single Ti atom on freestanding 1H-WSe₂ monolayer with two adjacent Se column vacancies (four Se atoms missing), relaxed adsorbed position, 77 atoms per periodic cell of the sheet by r2SCAN+rVV10 -> HOMO energy relative to the vacuum level on the atom's side -4.78 eV, LUMO level, with the atom-side vacuum level as zero -4.27 eV
isolated Cd⁰–Re⁰ atom pair, zero of energy at infinitely separated atoms, lowest electronic state obtained by scalar-relativistic PBE0 (remark: not checked against measurements) -> interatomic potential at 0.9 Å 430.9 eV, interatomic potential at 1 Å 267.6 eV
clean W(110), HfI4 adsorbed on a full inhibitor layer of butylphosphonic acid (bound by BuPO3H2 → PC4H10O3* + ½ H2; 5.4 per nm²), less one molecule per cell,, surface cell area 1.48 nm², p = 10 Pa by transition-state theory on r2SCAN+rVV10 (remark: not checked against measurements; the reference layer relaxed to a lower form; with estimated vibrations) -> log10 of the equilibrium fractional coverage by the intact molecule at 250 °C, ignoring reactions -8.9
Mo(110) surface reaction step Al(CH₃)₂(s) + MoOCl₃(s) → Al(CH₃)₂Cl(s) + MoOCl₂(s), with (s) denoting an adsorbed surface species by RPBE//rev-vdW-DF2 (remark: further bonds break past the saddle) -> E_act vs. separately adsorbed reactants 0.18 eV
polar orthorhombic (Pca21) HfO2 with Ce on 12.5% of the cation sites, with the dopants filling adjacent cation planes in turn, normal to the polar phase's c axis, stress-free, Hf28Ce4O64 cell, lowest unconstrained path found for polarization reversal in 32 formula units by HSE06 on r2SCAN+rVV10 geometries -> calculated E_gap (at the transition state) 3.94 eV
B-decorated Σ5 (210)[001] symmetric tilt GB in face-centred cubic Ir, interstitial solute, 3.03×10¹⁴ atoms/cm² by LAK + Landauer transport (remark: the same calculation in r2SCAN missed its lab check on pure metals' clean boundaries; may not be converged) -> solute-induced increase in specific grain boundary resistance 0.010 fΩ m², ASR (area-specific resistance) 0.495 fΩ m², mean electron reflection probability 50.0 %, specific Landauer conductance (per unit area) 1.010 ×10¹⁵ S/m²
1 ML H(fcc)/Ru(0001), reaction Ru(EtCp)2 → Ru(EtCp)* + EtCp* (Ru(EtCp)2 = bis(ethylcyclopentadienyl)ruthenium), surface cell area 1.01 nm², p = 10 Pa by transition-state theory on r2SCAN+rVV10 (remark: this method missed its lab check on sticking probabilities; another reaction may be faster; crowded by its periodic images; the saddle may be that of another motion; with estimated vibrations) -> log10 of the forward prefactor in s⁻¹ at 250 °C, with the adsorbed state as the initial state 12.1, decadic logarithm of the rate coefficient in s⁻¹ for reaction out of the adsorbed state at 250 °C -7.1
F_O in amorphous In-Ga-Zn-O (In:Ga:Zn = 1:3:2), for E_F at the conduction band minimum and ½F₂ and ½O₂ reservoirs, at the oxygen site formerly bound to gallium at 1.87, 1.87 and 1.88 Å by DFT-r2SCAN (remark: a learned potential made the glass; not checked against measurements; one site in one model; in a larger cell the conduction band may take its electrons) -> formation energy in charge state -1 1.69 eV